First-principles data

Compound  Space group  Case  Theory  Remark  Result
CO2 adsorbate on the Si termination of HfSi(210) (axis convention b < c < a)  -  -  rev-vdW-DF2  this method missed its lab check on binding energies  harmonic free energy of adsorption at 10 Pa (200 °C) -0.20 eV; harmonic free energy of adsorption at 10 Pa (300 °C) 0.05 eV; harmonic free energy of adsorption at 10 Pa (400 °C) 0.29 eV
wurtzite aluminium nitride  -  Se at the N position (SeN), charge 0, spin 1/2, about Cs symmetry, nucleus: N with 4 Al at 1.85 to 1.90 Å, 3.25 Å from the atom with the most spin  HSE06  -  net p spin on the atom (in its PAW sphere) 0.026 electrons
hexagonal gallium mononitride  -  complex formed by interstitial N and Ge at the Ga position (N_i–Ge_Ga), charge +1, spin 1/2, about C1 symmetry, nucleus: Ge with 4 N at 1.80 to 1.88 Å, part of the defect, 2.66 Å from the atom with the most spin  DD-PBE0 on HSE06 geometries  the isotropic part lacks core polarization  isotropic ⁷³Ge hyperfine coupling a -20.5 MHz; axial ⁷³Ge hyperfine coupling b (A∥ = a + 2b) -2.54 MHz
unsupported 6-cation-layer (001) slab cleaved from ferroelectric o-ZrO2 (Pca21)  -  P ∥ c, 1×2 supercell of area 53 Å², 2 OH⁻/H⁺ adsorbate pairs on the +/− polar faces, 2 Y on Zr sites plus 1 V_O, dopants in the first cation layer at the + face  one-shot HSE06 on r2SCAN+rVV10 orbitals and geometries  not checked against measurements; includes a lasting rearrangement of the host; sensitive to the arrangement of H; the k-mesh can miss a band edge  ionisation energy (polarization's positive face) 7.41 eV; ionisation energy (polarization's negative face) 6.30 eV; electron affinity (polarization's positive face) 2.42 eV; electron affinity (polarization's negative face) 1.31 eV; theoretical band gap (counting any surface states) 5.0 eV
α-Al2O3(1-102) hydroxylated to 4.1 terminal OH and 4.1 bridging OH per nm²  -  etch step *Al + *OH + HF(g) → *Al-F + H2O(g) (HF turning OH into H2O), 1.22 nm² surface cell  r2SCAN+rVV10  not checked against measurements; a better way to the gas may need less  desorption energy of the gaseous product 1.85 eV
regular bond between Al and O near the interface of amorphous Al2O3 on (001) SnO  -  0.4 Å into the amorphous Al2O3 from interface 1, total charge 0, reaction: Al-O + H2O → Al-OH + H-O  r2SCAN+rVV10 + harmonic transition-state theory  one path at one site in one model; may include a change elsewhere in the stack; only H's modes are counted, with one too many at the saddle; no tunnelling; not checked against measurements  kinetic isotope effect on the forward rate, hydrogen over deuterium (at 125 °C) 1.7; kinetic isotope effect on the forward rate, hydrogen over deuterium (at 400 °C) 1.4; kinetic isotope effect on the reverse rate, hydrogen over deuterium (at 125 °C) 1.6; kinetic isotope effect on the reverse rate, hydrogen over deuterium (at 400 °C) 1.3
clean Cu(111) surface  -  C atom (bonded to H, 2 C and Zr; one of 5 alike) of intact adsorbed ZrCp(NMe2)3, adsorbed at a surface density of 0.67 × 10¹⁴ per cm²  r2SCAN ΔSCF on r2SCAN+rVV10 geometries  not checked against measurements; a charge-transfer final state, so the main line may lie higher  core-level C 1s binding-energy shift (relative to C bonded to H, 2 C and Zr in gaseous ZrCp(NMe2)3, after adding the adsorbate-free surface's work function) 0.29 eV; final-state (screening) part of the C 1s shift (relative to C bonded to H, 2 C and Zr in gaseous ZrCp(NMe2)3, after adding the adsorbate-free surface's work function) -1.51 eV
amorphous La2O3  -  reaction La-O + H2 → La-H + H-O of one molecule with one La-O bond, at one 2.31 Å bond picked as typical, with the attacked La bonded to 5 O, and the leaving O to 4 La at angles of 98°, 103° and 124° to the bond  PBE0-D3(BJ) on r2SCAN+rVV10 geometries  not checked against measurements; a learned potential made the glass; other bonds change too; the search is unsure in glasses with a metal  energy of the molecule beside the bond before it reacts (relative to the free gas and the empty glass) 0.53 eV
Ni2Al3  P-3m1  Ar migration by the interstitial mechanism  r²SCAN  not checked against measurements; reaching this path from the most stable site may cost more  migration barrier for diffusion within the (001) plane (without zero-point energy) 1.17 eV; migration barrier for diffusion within the (001) plane (with zero-point energy) 1.16 eV
a-SiO2 (4.1 OH/nm²)  -  gain peak (mostly the Si-O stretch of OH bonded to Si) in the infrared difference spectrum (after less before, reacting groups only, field normal to the surface, 20 cm-1 line width) of the step O-H* + SiH3(NiPr2) → O-SiH3* + HNiPr2, cell area 1.5 nm²  r2SCAN+rVV10  not checked against measurements; one small patch, and a learned potential made the glass; the product may have lower forms  infrared intensity gained (per cell, as that of one line of the same height) 1.9 km/mol
indium monophosphide  F-43m, cubic  ordered substitutional alloy with Sn occupying 1/8 of the In sites, electrically neutral F-43m cell of In7SnP8, shear loading along [11-2] on (111), fully relaxed apart from the imposed shear  r²SCAN  -  volume change (at 1.4% shear strain) 0.0 %; volume change (at 3.5% shear strain) -0.1 %; volume change (at 7% shear strain) -0.4 %; volume change (at 10.5% shear strain) -0.9 %; volume change (at 14% shear strain) -1.5 %; volume change (at 17.5% shear strain) -2.1 %
SiI3CH3 surface species on a Mo5Si3(110) slab with silicon termination  -  -  rev-vdW-DF2  -  shortest bond from adsorbate I to surface Mo 2.83 Å; C-H bond length within the adsorbate 1.10 Å; C-Si bond length within the adsorbate 1.86 Å; longest Si-I bond length within the adsorbate 2.64 Å
amorphous In-Ga-Zn oxide (In:Ga:Zn = 3:2:1)  -  mean spectrum of 8 random O atoms, defect-free, quenched sample 6, 1 eV broadening, energy scale calibrated to ZnO's measured peak  r2SCAN with half a core hole  such values missed their lab check; a learned potential made the glass  onset of the O K-edge absorption (where the cross-section reaches 0.25 Mb) 531.61 eV; centroid of the O K-edge absorption (over 528 to 548 eV) 538.72 eV; peak energy of the O K-edge absorption (1st of 2 peaks) 535.8 eV; peak energy of the O K-edge absorption (2nd of 2 peaks) 539.9 eV
Co(CH3N(CH2)CH2CH2N(CH3)CH3) adsorbed on Al/Co-terminated CoAl(110) precovered with 5.5 AlCl per nm²  -  surface cell area 0.91 nm²  optB88-vdW//rev-vdW-DF2  the same calculation in rev-vdW-DF2 missed its lab check on clean surfaces; an adsorbed state may be short-lived  formation energy (against Co(s), CH4(g), NH3(g) and H2(g)) 5.67 eV; change in adsorption energy from the clean surface (positive if weaker) 0.53 eV
reaction Sc(MeCp)2* + H* → Sc(MeCp)* + MeCpH* on Sc/Si-terminated ScSi(010) (axes c < a < b)  -  MeCpH: 1-methylcyclopentadiene  RPBE//rev-vdW-DF2  this method puts whole depositions too far uphill  reaction energy (each species adsorbed separately) 1.78 eV
rhombohedral lead zirconate titanate 50/50  R3m, rhombohedral  Ag at the Zr position (AgZr)  DD-RSH-CAM  a charge may not be stable; a further charge may be stable  highest stable charge 4 e
amorphous In-Ga-Zn oxide (In:Ga:Zn = 1:3:6)  -  O atom (neighbours Zn at 1.95 Å (which has 4 O), Ga at 1.96 Å (3 O), Zn at 1.98 Å (4 O), In at 2.21 Å (5 O); 3.21 Å from the defect) at an O vacancy (charge 0; the missing O was bonded to 1 Ga and 2 Zn; nearest metals Zn at 1.3 Å, Ga at 1.6 Å, Ga at 2.8 Å, Zn at 2.9 Å and Zn at 3.4 Å), 1 eV broadening, energy scale calibrated to ZnO's measured peak  r2SCAN with half a core hole  such values missed their lab check; a learned potential made the glass  onset of the O K-edge absorption (where the cross-section reaches 0.25 Mb) 532.10 eV; centroid of the O K-edge absorption (over 528 to 548 eV) 538.81 eV; peak energy of the O K-edge absorption (the only peak) 537.4 eV
orthorhombic zirconium disilicide  Cmcm, orthorhombic  Mg at the Zr position (MgZr)  RPBE on r2SCAN geometries  not checked against measurements  solution energy (against bulk Mg and bulk Zr) 2.71 eV
one iridium atom replacing a host atom 4.0 Å beneath the (0001) face of ferromagnetic cobalt  -  -  rev-vdW-DF2  this method missed its lab check on pure metals  substitution energy (Ir taken from solid Ir, Co returned to ferromagnetic solid Co) 0.20 eV
clean GaP(110) surface  -  neutral C atom on P's site, 1.25 nm² surface cell  RPBE//r2SCAN+rVV10  r2SCAN+rVV10 missed its lab check  segregation energy from the sixth atomic layer to the top atomic layer (negative if favourable) 0.12 eV; segregation energy from the sixth atomic layer to the second atomic layer (negative if favourable) -0.11 eV; segregation energy from the sixth atomic layer to the third atomic layer (negative if favourable) 0.12 eV; segregation energy from the sixth atomic layer to the fourth atomic layer (negative if favourable) -0.03 eV
rock-salt magnesium monoxide  -  Co at the Mg position (CoMg), charge -1, spin 1, about Oh symmetry, nucleus: O with 5 Mg at 2.01 to 2.08 Å and 1 Co at 2.21 Å, 2.21 Å from the atom with the most spin, mean of 6 alike  HSE06  -  net p spin on the atom (in its PAW sphere) 0.013 electrons
single antimony adatom at a close-packed step of Ta(110)  -  -  GGA-PBEsol  -  distance to the nearest Ta atom (at the step's foot) 2.82 Å; Bader charge (at the step's foot) -0.69 e; magnitude of its Hirshfeld spin moment (at the step's foot) 0.00 μB
interstitial-type H defect near the boundary of non-crystalline HfO2 on non-crystalline In2O3  -  host a-In2O3, depth from interface 1: 0.6 Å, bonded neighbors: 1 O at q = +1, 2 Hf and 1 In at q = -1  r²SCAN  one site in one model; one charge is only metastable; its depth differs with its charge; the same calculation in HSE06 missed its lab check  transition level above valence band of amorphous In2O3 (+1/0) 4.49 eV; transition level above valence band of amorphous In2O3 (+1/-1) 2.53 eV
bare rutile TiO2(110)  -  reaction H2 → H* + H* (dissociative adsorption), 1.15 nm² cell  r2SCAN+rVV10  sensitive to the slab's thickness  Bader charge of the reacting Ti atom at the transition state 2.31 e; Bader charge of the reacting O atom at the transition state -1.13 e
gaseous BCl3(NH3)  -  name: amminetrichloroboron  G0W0@ωB97X-D3(BJ)//ωB97X-D3(BJ)  -  binding energy of occupied level 7 (counted from the highest, with levels of like energy grouped) 18.5 eV; binding energy of occupied level 8 (counted from the highest, with levels of like energy grouped) 19.9 eV
o-hafnium(IV) oxide  Pca21, orthorhombic  complex formed by Si at the Hf position and N at the O position (SiHf–NO), charge 0, spin 1/2, on the O site with 3 Hf at a mean 2.10 Å, about C1 symmetry, nucleus: Si with 4 O at 1.69 to 1.97 Å and 1 N at 1.83 Å, part of the defect, 1.83 Å from the atom with the most spin  HSE06  this charge is never the stable one; the electron may be partly the host's own; the isotropic part lacks core polarization  isotropic ²⁹Si hyperfine coupling a 41.4 MHz; axial ²⁹Si hyperfine coupling b (A∥ = a + 2b) 0.84 MHz
B4 zinc monoxide  -  Pd at the Zn position (PdZn), charge -1, spin 1/2, about Cs symmetry, nucleus: Pd with 3 O at 2.10 to 2.31 Å, part of the defect and with the most spin  DD-PBE0 on HSE06 geometries  -  net spin on the atom (in its Voronoi cell) 0.760 electrons
H/Si(100)-(2×1) at 1 ML coverage (one H on each dimerized Si)  -  band of the C-H stretch of CH bonded to two C and Si (one mode per cell) at the reacting site after the step Si-H* + CoCp2 → Si-C5H5* + CoH(C5H5), cell area 1.2 nm²  GGA-PBEsol  not checked against measurements; the product may have lower forms  infrared intensity (per cell, field normal to the surface) 0.3 km/mol
gas-phase transition state for the protolysis VOCl3 + HN(CH3)2 → VO(N(CH3)2)Cl2 + HCl  -  singlet pathway  ωB97X-D3(BJ)  -  V-Cl distance (breaking bond) 2.98 Å; V-Cl Mayer bond order (breaking bond) 0.33; H-N distance (breaking bond) 1.35 Å; H-N Mayer bond order (breaking bond) 0.30; V-N distance (forming bond) 1.90 Å; V-N Mayer bond order (forming bond) 0.89
Be segregated at the Σ9 (114)[1-10] symmetric tilt grain boundary in bcc Mo  -  solute coverage of one atom per 0.84 nm²  RPBE  only its sign in r2SCAN was checked against measurements  Rice-Wang change in the work of separation per solute atom (negative if embrittling) (solute left where the cleavage finds it) -0.21 eV
amorphous multicomponent oxide with In, Ga and Zn cations in a mole ratio of 4:1:1  -  O atom (bonded to 2 In and 1 Ga; 3.52 Å from the defect) at interstitial H (charge -1; as H on metal; nearest metals In at 1.8 Å, Zn at 2.0 Å, In at 2.6 Å, Ga at 3.0 Å and Ga at 3.2 Å)  r²SCAN  not checked against measurements; a learned potential made the glass; usually not the lowest form at this charge; without the cell's charged background, about 0.2 eV higher per unit of positive charge; with the core hole its sign may differ  initial-state O 1s binding-energy shift (relative to its element's mean in the defect-free film) 0.17 eV; initial-state O 1s binding-energy shift (relative to the same atom without the defect) -0.04 eV
NH2 adsorbed on the η2-phase CuAl (001) surface, Al/Cu-terminated, in the b < c < a cell setting  -  surface cell area 1.23 nm²  rev-vdW-DF2  not checked against measurements  mean formation energy per adsorbate (0.8 per nm², against NH3(g) and H2(g)) -1.26 eV